With r2SCAN+U+rVV10, we obtain for Co(PF6)2 in #2 a Co 3d PDOS per atom integrated over occupied states of 7.1, a centroid of the occupied Co 3d PDOS (E_VBM = 0) of -1.95 eV, a P 3p PDOS per atom integrated over occupied states of 0.8, a centroid of the occupied P 3p PDOS (E_VBM = 0) of -6.73 eV, a F 2p PDOS per atom integrated over occupied states of 5.5 and a centroid of the occupied F 2p PDOS (E_VBM = 0) of -3.58 eV.

With r2SCAN meta-GGA, we obtain for Ba9In3N2 in P-3m1 a Ba 5p PDOS per atom integrated over occupied states of 6.0, an occupied Ba 5p band center relative to the Fermi level of -14.00 eV, an In 5s PDOS per atom integrated over occupied states of 1.7, an occupied In 5s band center relative to the Fermi level of -4.68 eV, an In 5p PDOS per atom integrated over occupied states of 3.1 and an occupied In 5p band center relative to the Fermi level of -0.58 eV.

With r2SCAN meta-GGA, we obtain for Ho3Si3O10F in P21/c a Ho 5d PDOS per atom integrated over occupied states of 1.1, a centroid of the occupied Ho 5d PDOS (E_VBM = 0) of -2.98 eV, a Si 3p PDOS per atom integrated over occupied states of 0.9, a centroid of the occupied Si 3p PDOS (E_VBM = 0) of -3.99 eV, an O 2p PDOS per atom integrated over occupied states of 5.1 and a centroid of the occupied O 2p PDOS (E_VBM = 0) of -2.30 eV.

Calculations on La5PdZn4 in P4/mmm with r2SCAN meta-GGA yield a Zn 3d PDOS per atom integrated over occupied states of 9.9 and an occupied Zn 3d band center relative to the Fermi level of -7.17 eV.

Calculations on C6H4Ag2N8 in #33 with r2SCAN+rVV10 yield an Ag 4d PDOS per atom integrated over occupied states of 9.8, a centroid of the occupied Ag 4d PDOS (E_VBM = 0) of -2.38 eV, a C 2p PDOS per atom integrated over occupied states of 2.5, a centroid of the occupied C 2p PDOS (E_VBM = 0) of -5.80 eV, a N 2p PDOS per atom integrated over occupied states of 3.2 and a centroid of the occupied N 2p PDOS (E_VBM = 0) of -5.11 eV.

Calculations on YNi2Si3 in #139 with r2SCAN meta-GGA yield an Y 4d PDOS per atom integrated over occupied states of 2.3, an occupied Y 4d band center relative to the Fermi level of -2.92 eV, a Ni 3d PDOS per atom integrated over occupied states of 8.9, an occupied Ni 3d band center relative to the Fermi level of -2.50 eV, a Si 3p PDOS per atom integrated over occupied states of 2.9 and an occupied Si 3p band center relative to the Fermi level of -3.69 eV.

With r2SCAN+rVV10, we obtain for Ba4BiTe2Br in #139 a Te 5s PDOS per atom integrated over occupied states of 1.9, a centroid of the occupied Te 5s PDOS (E_VBM = 0) of -10.52 eV, a Te 5p PDOS per atom integrated over occupied states of 5.4, a centroid of the occupied Te 5p PDOS (E_VBM = 0) of -2.24 eV, a Br 4p PDOS per atom integrated over occupied states of 5.8 and a centroid of the occupied Br 4p PDOS (E_VBM = 0) of -4.76 eV.

With r2SCAN+rVV10, we obtain for LaInTe2 in #166 a Te 5s PDOS per atom integrated over occupied states of 1.7, a centroid of the occupied Te 5s PDOS (E_VBM = 0) of -11.29 eV, a Te 5p PDOS per atom integrated over occupied states of 4.4 and a centroid of the occupied Te 5p PDOS (E_VBM = 0) of -2.85 eV.

Calculations on TiTaSbO6 in #163 with r2SCAN meta-GGA yield a Sb 5p PDOS per atom integrated over occupied states of 1.2, a centroid of the occupied Sb 5p PDOS (E_VBM = 0) of -6.04 eV, an O 2p PDOS per atom integrated over occupied states of 4.9 and a centroid of the occupied O 2p PDOS (E_VBM = 0) of -4.52 eV.

With r2SCAN+rVV10, we obtain for C17H17N3O3 in P-1 a C 2p PDOS per atom integrated over occupied states of 2.7, a centroid of the occupied C 2p PDOS (E_VBM = 0) of -5.26 eV, a H 1s PDOS per atom integrated over occupied states of 0.7, a centroid of the occupied H 1s PDOS (E_VBM = 0) of -5.81 eV, an O 2p PDOS per atom integrated over occupied states of 4.5 and a centroid of the occupied O 2p PDOS (E_VBM = 0) of -4.30 eV.

With r2SCAN meta-GGA, we obtain for ScZrIrPt in #216 a Sc 3d PDOS per atom integrated over occupied states of 1.8, an occupied Sc 3d band center relative to the Fermi level of -3.18 eV, a Zr 4d PDOS per atom integrated over occupied states of 3.0, an occupied Zr 4d band center relative to the Fermi level of -3.37 eV, an Ir 5d PDOS per atom integrated over occupied states of 8.1 and an occupied Ir 5d band center relative to the Fermi level of -3.17 eV.

Calculations on Sc3Au4Zn in #123 with r2SCAN meta-GGA yield a Sc 3d PDOS per atom integrated over occupied states of 1.9, an occupied Sc 3d band center relative to the Fermi level of -2.58 eV, an Au 5d PDOS per atom integrated over occupied states of 9.6, an occupied Au 5d band center relative to the Fermi level of -5.20 eV, a Zn 3d PDOS per atom integrated over occupied states of 10 and an occupied Zn 3d band center relative to the Fermi level of -7.81 eV.

Calculations on CaTi4Se8 in #166 with r2SCAN meta-GGA yield a Ti 3d PDOS per atom integrated over occupied states of 2.7, an occupied Ti 3d band center relative to the Fermi level of -3.02 eV, a Se 4p PDOS per atom integrated over occupied states of 4.7 and an occupied Se 4p band center relative to the Fermi level of -3.39 eV.

With r2SCAN meta-GGA, we obtain for Pt7Cu in #225 a Pt 5d PDOS per atom integrated over occupied states of 8.9, an occupied Pt 5d band center relative to the Fermi level of -3.48 eV, a Cu 3d PDOS per atom integrated over occupied states of 9.8 and an occupied Cu 3d band center relative to the Fermi level of -1.90 eV.

Calculations on V12PdGa3 in Pmmm with r2SCAN meta-GGA yield a Ga 4p PDOS per atom integrated over occupied states of 2.7 and an occupied Ga 4p band center relative to the Fermi level of -2.93 eV.

With r2SCAN meta-GGA, we obtain for YCo6Sn6 in #71 a Sn 5p PDOS per atom integrated over occupied states of 2.9 and an occupied Sn 5p band center relative to the Fermi level of -3.92 eV.

With r2SCAN meta-GGA, we obtain for filled skutterudite BaPt4Ge12 a Ba 5p PDOS per atom integrated over occupied states of 5.9, an occupied Ba 5p band center relative to the Fermi level of -13.19 eV, a Pt 5d PDOS per atom integrated over occupied states of 8.9, an occupied Pt 5d band center relative to the Fermi level of -3.72 eV, a Ge 4s PDOS per atom integrated over occupied states of 1.5 and an occupied Ge 4s band center relative to the Fermi level of -8.12 eV.

Calculations on SrCaMgCl6 in #163 with r2SCAN+rVV10 yield a Cl 3p PDOS per atom integrated over occupied states of 5.8 and a centroid of the occupied Cl 3p PDOS (E_VBM = 0) of -1.18 eV.

With r2SCAN meta-GGA, we obtain for Cs2NaAsF6 in #225 a Cs 5p PDOS per atom integrated over occupied states of 5.9, a centroid of the occupied Cs 5p PDOS (E_VBM = 0) of -6.37 eV, an As 4s PDOS per atom integrated over occupied states of 1.8, a centroid of the occupied As 4s PDOS (E_VBM = 0) of -7.31 eV, an As 4p PDOS per atom integrated over occupied states of 1.2 and a centroid of the occupied As 4p PDOS (E_VBM = 0) of -5.19 eV.

Calculations on YBiO3 in #15 with r2SCAN meta-GGA yield an Y 4d PDOS per atom integrated over occupied states of 1.2, a centroid of the occupied Y 4d PDOS (E_VBM = 0) of -2.41 eV, a Bi 6s PDOS per atom integrated over occupied states of 1.7, a centroid of the occupied Bi 6s PDOS (E_VBM = 0) of -7.85 eV, a Bi 6p PDOS per atom integrated over occupied states of 1.4 and a centroid of the occupied Bi 6p PDOS (E_VBM = 0) of -2.81 eV.

With r2SCAN meta-GGA, we obtain for Ru5Rh in #38 a Ru 4d PDOS per atom integrated over occupied states of 7.1, an occupied Ru 4d band center relative to the Fermi level of -3.30 eV, a Rh 4d PDOS per atom integrated over occupied states of 8.1 and an occupied Rh 4d band center relative to the Fermi level of -3.48 eV.

With r2SCAN+rVV10, we obtain for CrO2Cl2 in P21 a Cr 3d PDOS per atom integrated over occupied states of 4.1, a centroid of the occupied Cr 3d PDOS (E_VBM = 0) of -3.25 eV, a Cl 3p PDOS per atom integrated over occupied states of 5.2, a centroid of the occupied Cl 3p PDOS (E_VBM = 0) of -1.37 eV, an O 2p PDOS per atom integrated over occupied states of 4.4 and a centroid of the occupied O 2p PDOS (E_VBM = 0) of -2.22 eV.

Calculations on CsSmMo2O8 in #164 with r2SCAN meta-GGA yield a Cs 5p PDOS per atom integrated over occupied states of 6.0, a centroid of the occupied Cs 5p PDOS (E_VBM = 0) of -5.38 eV, a Sm 5d PDOS per atom integrated over occupied states of 1.1, a centroid of the occupied Sm 5d PDOS (E_VBM = 0) of -2.30 eV, a Mo 4d PDOS per atom integrated over occupied states of 3.4 and a centroid of the occupied Mo 4d PDOS (E_VBM = 0) of -3.11 eV.

With r2SCAN meta-GGA, we obtain for Hf2Pd3CuAl2 in #156 an Al 3p PDOS per atom integrated over occupied states of 2.5 and an occupied Al 3p band center relative to the Fermi level of -3.10 eV.

With r2SCAN meta-GGA, we obtain for ScZr2Sn in #123 a Sc 3d PDOS per atom integrated over occupied states of 1.8, an occupied Sc 3d band center relative to the Fermi level of -1.35 eV, a Zr 4d PDOS per atom integrated over occupied states of 3.2, an occupied Zr 4d band center relative to the Fermi level of -1.41 eV, a Sn 5s PDOS per atom integrated over occupied states of 1.3 and an occupied Sn 5s band center relative to the Fermi level of -8.08 eV.

Calculations on Ni2IrSb in #123 with r2SCAN meta-GGA yield a Ni 3d PDOS per atom integrated over occupied states of 8.9, an occupied Ni 3d band center relative to the Fermi level of -1.88 eV, an Ir 5d PDOS per atom integrated over occupied states of 8.2, an occupied Ir 5d band center relative to the Fermi level of -3.21 eV, a Sb 5s PDOS per atom integrated over occupied states of 1.6 and an occupied Sb 5s band center relative to the Fermi level of -11.09 eV.

Calculations on Ba2Cu3O2Se2 in #139 with r2SCAN meta-GGA yield a Se 4p PDOS per atom integrated over occupied states of 5.1 and an occupied Se 4p band center relative to the Fermi level of -3.41 eV.

With r2SCAN+rVV10, we obtain for C2H6AlF4N5 in #43 an Al 3p PDOS per atom integrated over occupied states of 0.5, a centroid of the occupied Al 3p PDOS (E_VBM = 0) of -6.65 eV, a C 2p PDOS per atom integrated over occupied states of 1.9, a centroid of the occupied C 2p PDOS (E_VBM = 0) of -7.16 eV, a N 2p PDOS per atom integrated over occupied states of 3.7 and a centroid of the occupied N 2p PDOS (E_VBM = 0) of -5.85 eV.

With r2SCAN meta-GGA, we obtain for AcMo2O7F in P2/c an Ac 6d PDOS per atom integrated over occupied states of 0.9, a centroid of the occupied Ac 6d PDOS (E_VBM = 0) of -2.78 eV, an Ac 5f PDOS per atom integrated over occupied states of 0.4, a centroid of the occupied Ac 5f PDOS (E_VBM = 0) of -2.21 eV, a Mo 4d PDOS per atom integrated over occupied states of 3.4 and a centroid of the occupied Mo 4d PDOS (E_VBM = 0) of -3.59 eV.

With r2SCAN meta-GGA, we obtain for CuAu14Zn in #38 a Cu 3d PDOS per atom integrated over occupied states of 9.8, an occupied Cu 3d band center relative to the Fermi level of -2.39 eV, an Au 5d PDOS per atom integrated over occupied states of 9.8, an occupied Au 5d band center relative to the Fermi level of -4.44 eV, a Zn 3d PDOS per atom integrated over occupied states of 10 and an occupied Zn 3d band center relative to the Fermi level of -7.73 eV.

Calculations on C6H10N4O6 in #15 with r2SCAN+rVV10 yield a N 2p PDOS per atom integrated over occupied states of 2.9 and a centroid of the occupied N 2p PDOS (E_VBM = 0) of -7.39 eV.

Calculations on LaPt2Sb2 in #129 with r2SCAN meta-GGA yield a Sb 5s PDOS per atom integrated over occupied states of 1.6, an occupied Sb 5s band center relative to the Fermi level of -10.15 eV, a Sb 5p PDOS per atom integrated over occupied states of 3.3 and an occupied Sb 5p band center relative to the Fermi level of -4.17 eV.